DFT results

With r2SCAN, we obtain for the (001) Bi₂SO₆ surface in C2/c (film thickness 7.8 Å) a surface energy of 0.43 J/m2.
Calculations on the (0001) surface of CrPt3 in P63/mmc (4.5 Å film) with r2SCAN yield a surface energy of 1.75 J/m2.
Calculations on the (112̄0) La₂PAs surface in R3̄m (film thickness 6.4 Å) with r2SCAN+rVV10 (remark: doubtful: it includes the strain energy of another functional's geometry) yield a surface energy of 1.48 J/m2.
Calculations on the (101) Hf₄SiP surface in P4/mcc (film thickness 6.0 Å) with HSE06 (remark: doubtful: it includes the strain energy of another functional's geometry) yield a surface energy of 2.20 J/m2.
Calculations on the (010) Sr₂AuN surface in P2₁/m (film thickness 7.8 Å) with LDA (remark: doubtful: it includes the strain energy of another functional's geometry) yield a surface energy of 0.62 J/m2.
With PBEsol, we obtain for the (112̄0) iridium(VI) oxide surface in R3̄c (film thickness 4.8 Å) a surface energy of 1.14 J/m2.
Calculations on the (100) CrFe₂Rh surface in I4/mmm (film thickness 5.4 Å) with PBEsol (remark: doubtful) yield a surface energy of 2.89 J/m2.
Calculations on the (100) surface of Ca2SnO4 in Pbam (5.7 Å film) with r2SCAN yield a surface energy of 1.77 J/m2.
Calculations on the (112̄0) MgCd₂ZnS₄ surface in R3m (film thickness 4.0 Å) with WC (remark: doubtful: it includes the strain energy of another functional's geometry) yield a surface energy of 0.43 J/m2.
Calculations on the (110) Au₂Ag₁₂In₅ surface in C2/m (film thickness 13.3 Å) with optPBE-vdW (remark: doubtful: it includes the strain energy of another functional's geometry) yield a surface energy of 0.79 J/m2.
Calculations on the (010) K₂MgH₃F surface in Immm (film thickness 10.1 Å) with HISS (remark: doubtful: it includes the strain energy of another functional's geometry) yield a surface energy of 0.40 J/m2.
With SCAN+rVV10, we obtain for the (100) surface of Pb2CdS3 in Imm2 (4.2 Å film) (remark: doubtful: it includes the strain energy of another functional's geometry) a surface energy of 0.35 J/m2.